Calculated properties

formula & space group & case & method & formation energy per atom [eV/atom] & lab value \\
\hline
Hg$_3$O$_2$Cl$_2$ & P2$_1$/c & - & r²SCAN+rVV10 & -0.64 & - \\
ZrHg$_3$Se$_2$Br$_6$ & C2/c & - & r²SCAN+rVV10 & -0.92 & - \\
CdCN2 & R-3m & - & r2SCAN & -0.02 & - \\
Na3BiO4 & P2/c & - & r²SCAN+rVV10 & -1.57 & formation enthalpy = -288 kcal/mol (298 K) \\
Rb$_2$TeSe$_4$ & C2/m & - & r²SCAN+rVV10 & -0.75 & - \\
AgNaSb$_2$O$_6$ & R3 & - & r²SCAN+rVV10 & -1.50 & - \\
SnHgK & P6$_3$/mmc & - & r²SCAN+rVV10 & -0.20 & - \\
Cu$_2$Li$_5$Ge$_2$ & P-3m1 & - & r2SCAN & -0.32 & - \\
Pt$_2$CaB$_2$ & C2/m & - & PBEsol & -0.50 & - \\
Al$_5$ZnTi$_2$ & I4/mmm & - & r2SCAN & -0.42 & - \\
Ta$_2$NaO$_4$N & Cmmm & - & r²SCAN+rVV10 & -2.56 & - \\
CuLaBaS$_3$ & P2$_1$/m & - & r2SCAN & -1.96 & - \\
Pt$_2$YbSr$_2$ & P-3m1 & - & r2SCAN & -0.85 & - \\
Ga$_2$Zn$_2$La & I4/mmm & - & r2SCAN & -0.55 & - \\
Zn$_5$Ni$_3$ & Cmmm & - & r2SCAN & -0.20 & - \\
PbPt$_5$Ge & P4/nmm & - & r2SCAN & -0.20 & - \\
Ga$_2$HgS$_4$ & Fd-3m & - & r2SCAN & -0.56 & - \\
C40 TaGe$_2$ & - & - & r2SCAN & -0.20 & - \\
BaICl & P4/nmm & - & r2SCAN & -2.56 & - \\
CdSiTeO$_6$ & P312 & - & HSE06 & -1.65 & - \\
TlTiZrC & P-3m1 & - & PBEsol & -0.67 & - \\
PdRhP & P-62m & treated as non-magnetic & r2SCAN & -0.66 & - \\
K$_{2}$LiO$_{8}$RbS$_{2}$ & No. 164 & - & r2SCAN & -2.03 & - \\
Li8SrPt & Fm-3m & - & r2SCAN & -0.11 & - \\